First-principles data

| crystal | symmetry | system | functional | remark | result |
|---|---|---|---|---|---|
| Y4PtIn3 | - | (110)-cut slab, about 10 Å thick (on the ordered crystal's own axes), with La for the outermost Y | DFT-PBEsol | - | mean distance to the nearest neighbour 3.091 Å; height between the outermost atoms 8.225 Å; distance from a replaced site to the nearest atom of the rest of the film 3.032 Å |
| TaPd9Sb2 | P4/mmm, no. 123 | Zn-on-Pd substitution (site 1 of 4), 11.1% Zn | MS-B86bl | - | density of states within about 0.4 eV of the Fermi level 0.793 states/eV per atom |
| Mg2CoSn | P63/mmc | - | SevenNet-0 (machine-learned potential) | - | elastic constant C44 39.00 GPa; Poisson's ratio (Hill average) 0.342; longitudinal speed of sound in a polycrystal 5.053 km/s; transverse speed of sound in a polycrystal 2.476 km/s; elastic Debye temperature 314.9 K |
| TiTa5W6 | Immm, no. 71 | - | hybrid DFT (HSE06) | - | density of states within about 0.4 eV of the Fermi level 0.757 states/eV per atom |
| Mg5CuNi2O8 | P4/mmm, no. 123 | neutral Ni vacancy (site 1 of 2), 32-atom cell | DFT (r2SCAN) | - | density of states within about 0.4 eV of the Fermi level 0.121 states/eV per atom; largest spin moment on one atom 1.670 μB |
| Ta3TiCu6Ga2 | Cm, no. 8 | - | DFT-PBEsol | doubtful: it relaxed to a cell whose proportions differ from the given one's by over 8% | formation energy 0.01 eV/atom |
| Ba2CaAu | P4mm, no. 99 | Sr-on-Ba substitution (9-fold site), 1 in 16 | DFT (r2SCAN) | - | lattice constant a 3.925 Å; lattice constant c 10.71 Å; mean distance from the doped site to its 9 nearest neighbours 3.627 Å; change in volume per atom -0.742 % |
| Zn3Ga2Sn3N8 | P-4, no. 81 | - | DFT-PBEsol | - | bulk modulus 156 GPa |
| LuCuAs2(100) | P4/nmm, no. 129 | 3.8 Å film | mBEEF | doubtful: it includes the strain energy of another functional's geometry | surface energy 0.92 J/m2 |
| HfPtS2Se2 | P3m1 | - | M06-SX | - | calculated widest gap near the Fermi level 1.185 eV; calculated gap between filled and empty levels 1.185 eV |
| InGa2AsSb2 | P3m1 | neutral As-on-Sb antisite (next to 4 Ga), 24-atom cell | DFT (r2SCAN) | - | density of states within about 0.4 eV of the Fermi level 0.067 states/eV per atom |
| Cd8O2Se5S | P1, no. 1 | - | BEEF-vdW | - | formation energy -0.71 eV/atom |
| YSc2Al3N6 | P-3m1, no. 164 | C-on-N substitution (next to 6 Al), 1 in 24 | DFT (r2SCAN) | - | net spin moment of the cell 1 μB; largest spin moment on one atom 0.307 μB |
| La3ZnAl3Si2(10-10) | P-62m, no. 189 | 12.5 Å film | mBEEF | - | density of states within about 0.2 eV of the Fermi level 0.312 states/eV per atom |
| Ta5Mo4Fe | P4/mmm | neutral Ta-on-Fe antisite, 40-atom cell | DFT-PBEsol | - | density of states within about 0.4 eV of the Fermi level 0.679 states/eV per atom; spin polarisation near the Fermi level 2.97 %; largest spin moment on one atom 0.645 μB |
| orthorhombic perovskite ZnGeO3(001) | - | 10.0 Å film | PET-OMAD-S (machine-learned potential) | - | surface energy 1.29 J/m2 |